Simulation summary

Crystal  Space group  Case  Theory  Result
magnesium zirconate  #38  -  DFT (LDA)  cell volume per atom 13.7 A^3/atom
Al3PAsSb  P3m1  -  DFT-PBE  cell volume per atom 24.7 A^3/atom
AgAlSeS  I212121  -  DFT-PBE  lowest q = 0 optical phonon frequency ν$_{opt}$ (minus sign if imaginary) 22.97 1/cm
NbW3S7Se  Pm  +0.75% uniaxial strain along [010]  PBE+D3(BJ)  E$_{strain}$ 0.627 meV per atom; applied uniaxial stress (σ > 0 for tension) 1.552 GPa
tetragonal platinum(II) sulfide  -  (100)-plane biaxial strain: +1%  GFN1-xTB (tight binding)  E$_{strain}$ 1.700 meV per atom; half-trace of the in-plane stress tensor (compression negative) 1.417 GPa
In4 S1 Se3  #156  -  GW (G₀W₀@PBE)  computed energy gap 1.05 eV
As4 Ca3 Mn2 Zn2  #12  -  DFT-PBE  cell volume per atom 21.8 A^3/atom
Si1 Sn1  #225  -  DFT-PBE  a 5.657 Å; density ρ 5.385 g/cm^3; avg. NN distance r$_{NN}$ 2.829 Å